DFT results

CoGeIrMn [F-43m], pressurized to 12 GPa
functional: r²SCAN
lattice constant a: 5.827 Å
density: 12.71 g/cm³
mean distance to the nearest neighbour: 2.523 Å
shortest distance from Co to its first shell of neighbours: 2.523 Å
longest distance from Co to its first shell of neighbours: 2.523 Å
change in volume: -4.819 %

MgZn2N2 [P-3m1], -1% biaxial strain in the (0001) plane
functional: r²SCAN
lattice constant a: 3.278 Å
lattice constant c: 5.782 Å
density: 5.650 g/cm³
mean distance to the nearest neighbour: 2.070 Å
shortest distance from Zn to its first shell of neighbours: 2.009 Å
longest distance from Zn to its first shell of neighbours: 2.009 Å

Ca3S8SnSr3 [R-3m], -1.5% axial strain in the [11-20] direction
functional: r²SCAN
lattice constant a: 8.163 Å
lattice constant c: 20.57 Å
density: 3.212 g/cm³
mean distance to the nearest neighbour: 2.760 Å
shortest distance from S to its first shell of neighbours: 2.612 Å
longest distance from S to its first shell of neighbours: 2.988 Å

LaTa2Ge2 [I4/mmm]
functional: r²SCAN
lattice constant a: 4.115 Å
lattice constant c: 12.22 Å
density: 10.36 g/cm³
mean distance to the nearest neighbour: 2.772 Å